First-principles data

Q: What does SevenNet-l3i5 (machine-learned potential) give for SiTa (P63/mmc) (remark: doubtful: it relaxed to a cell whose proportions differ from the given one's by over 8%)?
A: The shear modulus (Hill average) is 77.95 GPa, the Young's modulus (Hill average) is 204.3 GPa, the elastic constant C11 is 224.1 GPa, the elastic constant C12 is 118.0 GPa, the elastic constant C13 is 179.9 GPa and the elastic constant C33 is 303.6 GPa.

Q: What does CHGNet 0.3.0 (machine-learned potential) give for spinel Rh2MgO4 (Fd-3m)?
A: The shear modulus (Hill average) is 29.03 GPa, the Young's modulus (Hill average) is 81.33 GPa, the elastic constant C11 is 171.7 GPa, the elastic constant C12 is 118.5 GPa, the elastic constant C44 is 30.78 GPa and the Poisson's ratio (Hill average) is 0.401.